At the r2SCAN+rVV10 level, NaLi3TiSe4 (P-43m) shows a volume of 25.5 Å³ per atom.

At the r2SCAN meta-GGA level, ZrRhAu (I4mm, no. 107) shows a volume of 17.6 Å³ per atom.

According to r2SCAN meta-GGA, ordered Ba0.75Sr0.25Zn2 (P3m1, no. 156) has a volume of 24.4 Å³ per atom.

According to r2SCAN+rVV10, KTlHg2Cl6 (C2/c) has a volume of 28.4 Å³ per atom.

At the r2SCAN+rVV10 level, Fr2TlSbBr6 (Fm-3m) shows a volume of 40.1 Å³ per atom.

At the r2SCAN meta-GGA level, Ni5In3Sn2 (Cmcm, no. 63) shows a volume of 15.9 Å³ per atom.

According to r2SCAN+rVV10, Rb2SrMgBi2 (Pmc21) has a volume of 36.9 Å³ per atom.

According to r2SCAN meta-GGA, MgZn10In (Pmmm, no. 47) has a volume of 16.5 Å³ per atom.